{"formula": "wurtzite AlN with Zn on 4.17% of the cation sites and Hf on 4.17% of the cation sites", "case": "stress-free, one quasi-random Al44Zn2Hf2N48 cell, uniform polarization reversal through the layered hexagonal structure", "xc": "r²SCAN+rVV10", "remark": "this method missed its lab check; real films switch at far lower fields", "forward-switching intrinsic Ec, from the steepest gradient of the energy–polarization path [MV/cm]": 28.0, "Ec,int from the path's maximum slope, backward direction [MV/cm]": 27.8}
{"formula": "HfO2:(V,N) in the polar Pca2₁ phase, 6.25% cation-site V and 3.12% anion-site N", "case": "all stresses relaxed to zero, one SQS model Hf30V2O62N2, homogeneous (not domain-wall) switching with polar and spacer layers swapped", "xc": "HSE06 on r²SCAN+rVV10 geometries", "remark": "not checked against measurements; may be too low, as this method's own top may lie elsewhere", "energy barrier for polarization reversal [meV per formula unit]": 29.1}
{"formula": "interstitial H near the Si(001)/Si4O5N2 interface", "case": "5.5 Å into Si, measured from interface 1, 2 Si bonds (q = +1), 1 Si bonds (q = -1)", "xc": "TASK", "remark": "one site in one model; a metastable level in HSE06; the same calculation in HSE06 missed its lab check", "ε(+1/0) − E_VBM, Si [eV]": 0.66}
{"formula": "electron-induced dipolar dissociation of gaseous RuF2(OH) into F⁻ and RuF(OH)⁺", "xc": "PBE0-D3(BJ)//ωB97X-D3(BJ)", "remark": "not checked against measurements; a ground state's spin is unsure", "0 K thermochemical threshold energy [eV]": 9.70}
{"formula": "a-InGaZnO4 (cooling rate 3 K/ps)", "case": "O atom (bonded to 2 In and 2 Zn; 3.82 Å from the defect) at an O vacancy (charge +2; the missing O was bonded to 3 In; nearest metals In at 1.9 Å, In at 2.3 Å, In at 2.3 Å, Ga at 3.0 Å and Ga at 3.5 Å)", "xc": "LAK on r²SCAN geometries", "remark": "such values missed their lab check; a learned potential made the glass", "NQCC C_Q for ¹⁷O [MHz]": -1.00}
{"formula": "2H-WS2:Ta (P63/mmc, [Ta] = 5.7×10²⁰ cm⁻³, 3.12% of W sites)", "case": "bulk layered material, ordered neutral dopants, lattice constants fixed at pristine r2SCAN+rVV10 values, SOC neglected", "xc": "TASK on r²SCAN+rVV10 geometries", "remark": "the same calculation in HSE06 missed its lab check", "m*h,opt [m_e]": 0.750, "bare plasma energy [eV]": 1.03}
{"formula": "AlN(10-10) fully covered with Al–OH and N–H groups (one adsorbate per top-layer Al or N)", "case": "band of the torsion of OH bonded to Al (6 modes per cell), in-plane cell area of 0.9 nm²", "xc": "DFT-PBEsol", "remark": "less sure, as it couples to atoms that were held", "ω_harm (intensity-weighted mean) [cm^-1]": 512}
{"formula": "Zr5Pb3", "sg": "P63/mcm", "case": "r2SCAN structure", "xc": "DFT-HSE06", "⟨vF⟩ [×10⁵ m/s]": 3.97}